First-principles data

FeCoB2 (Pmn21), -1% biaxial strain in the (010) plane / DFT-PBE / DOS near EF (about ±0.2 eV) 0.580 states/eV per atom / spin polarisation in the vicinity of the Fermi level -65.10 % / largest single-site spin moment (m_max) 1.267 μ_B / elastic strain energy 2.024 meV atom⁻¹ / average in-plane stress (σxx + σyy)/2 (tensile > 0) -4.325 GPa
hexagonal SnWTe₄ (P-6m2) / r2SCAN+rVV10 (remark: doubtful: the k-mesh, or the interpolation on it, may be too coarse) / DOS near EF (about ±0.2 eV) 0.348 states/eV per atom
rock salt zirconium nitride, +4.5% biaxial strain in (110), no Poisson relaxation / DFT (LDA) / DOS near EF (about ±0.2 eV) 0.354 states/eV per atom / average vF 9.482 10⁵ m/s
D022 VNi₃ (I4/mmm), at 6 GPa / rSCAN / DOS near EF (about ±0.2 eV) 0.597 states/eV per atom / average vF 2.986 10⁵ m/s
hexagonal ruthenium(III) bromide (P6₃/mcm) / PBE+D3(BJ) / DOS near EF (about ±0.2 eV) 0.736 states/eV per atom
A15 trimolybdenum silicide (Pm-3n), applied [110]–[001] shear of +1.5% / DFT (LDA) (remark: doubtful) / DOS near EF (about ±0.2 eV) 0.488 states/eV per atom
orthorhombic V₆BC₃ (Amm2), cell parameters taken from Nb₆BC₃ / DFT-PBEsol / DOS near EF (about ±0.2 eV) 0.596 states/eV per atom
Ni2SeS (P-6m2), +5.4% shear strain between [1-100] and [0001] / RPBE (remark: doubtful: the average over energy may be far from the value at the Fermi level itself, and can even change the other way) / DOS near EF (about ±0.2 eV) 0.686 states/eV per atom
Zr2Sn2SSe7, sheet, -1.2% uniaxial strain in its plane, at right angles to a shortest lattice vector / WC / DOS near EF (about ±0.2 eV) 0.203 states/eV per atom
B2 ScAl / DFT-PBE / DOS near EF (about ±0.2 eV) 0.426 states/eV per atom / average vF 4.605 10⁵ m/s
VWN2 (Pmn21), +3% biaxial strain in the (001) plane / DFT-r2SCAN / DOS near EF (about ±0.2 eV) 0.616 states/eV per atom / elastic strain energy 15.87 meV atom⁻¹ / average in-plane stress (σxx + σyy)/2 (tensile > 0) 7.905 GPa
orthorhombic Pt₂AgZn (Pmmm), +1% (100) biaxial strain / WC / DOS near EF (about ±0.2 eV) 0.354 states/eV per atom / average vF 7.837 10⁵ m/s
tetragonal Ba₂FeSnO₆ (P4/mmm), -2.25% uniaxial deformation along [001] / DFT-PBEsol (remark: doubtful) / DOS near EF (about ±0.2 eV) 0.099 states/eV per atom / spin polarisation in the vicinity of the Fermi level 2.71 %
rhombohedral InGa₄N₄Sb (R3m) / DFT (LDA) / DOS near EF (about ±0.2 eV) 0.109 states/eV per atom
monoclinic Ag₂PdSn (Pm), +2% biaxial strain in (001), no Poisson relaxation / DFT-PBE / DOS near EF (about ±0.2 eV) 0.414 states/eV per atom / elastic strain energy 8.942 meV atom⁻¹ / average in-plane stress (σxx + σyy)/2 (tensile > 0) 3.716 GPa
monoclinic LiScVS₄ (P2/m) / DFT-PBEsol / DOS near EF (about ±0.2 eV) 0.542 states/eV per atom / spin polarisation in the vicinity of the Fermi level 91.92 % / largest single-site spin moment (m_max) 1.038 μ_B
cubic thallium (Im-3m) / DFT (LDA) (remark: doubtful) / DOS near EF (about ±0.2 eV) 0.484 states/eV per atom
B2 RuTa (Pm-3m) / MS2 / DOS near EF (about ±0.2 eV) 1.518 states/eV per atom / average vF 3.388 10⁵ m/s
rhombohedral Al₂PBr (R-3m), at 1 GPa / DFT-PBE / DOS near EF (about ±0.2 eV) 0.431 states/eV per atom
tetragonal niobium monohydride (I4/mmm), -0.75% (001) biaxial strain / DFT-PBEsol / DOS near EF (about ±0.2 eV) 0.547 states/eV per atom / average vF 4.725 10⁵ m/s / elastic strain energy 0.920 meV atom⁻¹ / average in-plane stress (σxx + σyy)/2 (tensile > 0) -1.241 GPa
tetragonal diiron boride (I4/mcm) / DFT (LDA) (remark: doubtful) / DOS near EF (about ±0.2 eV) 1.057 states/eV per atom / spin polarisation in the vicinity of the Fermi level 18.34 %
hexagonal EuAlGe (P-6m2) / DFT-PBEsol / DOS near EF (about ±0.2 eV) 1.658 states/eV per atom / average vF 1.467 10⁵ m/s / spin polarisation in the vicinity of the Fermi level 75.69 % / largest single-site spin moment (m_max) 6.707 μ_B
orthorhombic LuHf₂Zr (Pmm2) / DFT-PBEsol / DOS near EF (about ±0.2 eV) 0.781 states/eV per atom / average vF 2.859 10⁵ m/s / modulus of rigidity (Hill average) 55.34 GPa / E_VRH 138.0 GPa / Poisson's ratio (Hill) 0.247 / speed of sound (longitudinal, polycrystalline) 3.817 km s⁻¹
rhombohedral ordered Ta₀.₆Nb₀.₄C (R-3m), +1% (0001) biaxial strain / DFT-PBE / DOS near EF (about ±0.2 eV) 0.355 states/eV per atom / elastic strain energy 4.250 meV atom⁻¹ / average in-plane stress (σxx + σyy)/2 (tensile > 0) 5.888 GPa
rhombohedral Li₄In₂GaAs (R-3m), -0.8% uniaxial deformation along [11-20] / DFT-PBEsol / DOS near EF (about ±0.2 eV) 0.292 states/eV per atom / elastic strain energy 0.153 meV atom⁻¹ / σ (uniaxial, tension positive) -0.241 GPa
Cu3Au-type Ni₃Mn / SCAN / DOS near EF (about ±0.2 eV) 0.452 states/eV per atom / spin polarisation in the vicinity of the Fermi level -22.72 % / largest single-site spin moment (m_max) 3.600 μ_B; vs measured: ordered moment 3.18 μB (Cu3Au type, ordered, for Mn, 298 K, neutron diffraction)
β′-AgZn, uniaxial [111] strain of +2%, laterally clamped / DFT-r2SCAN / DOS near EF (about ±0.2 eV) 0.238 states/eV per atom / average vF 15.09 10⁵ m/s / elastic strain energy 3.778 meV atom⁻¹ / σ (uniaxial, tension positive) 3.728 GPa
CeLaTe₆, two-dimensional crystal / DFT-PBEsol (remark: doubtful) / DOS near EF (about ±0.2 eV) 0.729 states/eV per atom / spin polarisation in the vicinity of the Fermi level 63.90 % / largest single-site spin moment (m_max) 0.576 μ_B
hexagonal tungsten phosphide (P-6m2) / PW91 / DOS near EF (about ±0.2 eV) 0.399 states/eV per atom / average vF 6.548 10⁵ m/s
rhombohedral Co₃PtGeSi₃ (R3), +1.5% (11-20) biaxial strain / SCAN / DOS near EF (about ±0.2 eV) 0.453 states/eV per atom
hexagonal ZrWS₄ (P-6m2), -1% (0001) biaxial strain / DFT (LDA) (remark: doubtful: the average over energy may be far from the value at the Fermi level itself, and can even change the other way) / DOS near EF (about ±0.2 eV) 0.194 states/eV per atom
tetragonal Ba₂BiNbO₆ (P4/mmm), at 7.5 GPa / DFT (LDA) / DOS near EF (about ±0.2 eV) 0.138 states/eV per atom